At the r²SCAN level, AgO$_{8}$P$_{2}$Sb (P$\bar{3}$, no. 147) shows a linear pressure coefficient of E$_{g}$ of -31.4 meV/GPa, a calculated band gap volume deformation potential of 1.07 eV, a calculated direct-gap volume deformation potential a$_{V}$ of 1.07 eV and a bulk modulus (K) of 33.9 GPa.